VTiC2 [#166] was studied in WC, where its density of states within about 0.2 eV of the Fermi level equals 0.408 states/eV per atom.
HgPBr [#8] was studied in PBE+D3, where its density of states within about 0.2 eV of the Fermi level equals 0.119 states/eV per atom.
Within optB88-vdW, Pd3PtGe2Si2 [#6] (+6.75% shear, axes [010] and [001]) is found to have a density of states within about 0.2 eV of the Fermi level of 0.285 states/eV per atom, an energy relative to the unstrained cell of 14.56 meV/atom and a shear stress of 4.191 GPa.
Within GGA-PBEsol, WC-type NbN [P-6m2] (-1% biaxial strain in the (0001) plane) is found to have a density of states within about 0.2 eV of the Fermi level of 0.111 states/eV per atom, an energy relative to the unstrained cell of 5.452 meV/atom and a mean in-plane stress, positive in tension of -8.007 GPa.
Within RPBE, Al2Ta [P6/mmm] is found to have a density of states within about 0.2 eV of the Fermi level of 0.679 states/eV per atom and a mean Fermi velocity of 3.914 10⁵ m/s.
VZrH3 [#63] was studied in GGA-PBE, where its density of states within about 0.2 eV of the Fermi level equals 0.522 states/eV per atom, its spin polarisation near the Fermi level equals 23.54 % and its largest spin moment on one atom equals 0.504 μB.
NbTaC2 [#187] (biaxially strained by -1.5% in the (0001) plane) was studied in RPBE, where its density of states within about 0.2 eV of the Fermi level equals 0.812 states/eV per atom.
CuNi2Co3 [#164] was studied in rev-vdW-DF2, where its density of states within about 0.2 eV of the Fermi level equals 1.092 states/eV per atom, its spin polarisation near the Fermi level equals -69.00 % and its largest spin moment on one atom equals 1.640 μB.
Within GGA-PBEsol, Ba2TaSnO6 [P4/mmm] (-1.2% biaxial strain in the (100) plane) (remark: doubtful) is found to have a density of states within about 0.2 eV of the Fermi level of 0.124 states/eV per atom.
A 2D sheet of MoTiSeTe3 (in the WMoSeTe3 lattice) was studied in GGA-PBE, where its density of states within about 0.2 eV of the Fermi level equals 0.700 states/eV per atom.
AlB2-type YB2 was studied in GGA-PBE, where its density of states within about 0.2 eV of the Fermi level equals 0.325 states/eV per atom and its mean Fermi velocity equals 6.030 10⁵ m/s.
Within WC, SnCuAg2 [#156] (10 GPa) is found to have a density of states within about 0.2 eV of the Fermi level of 0.300 states/eV per atom.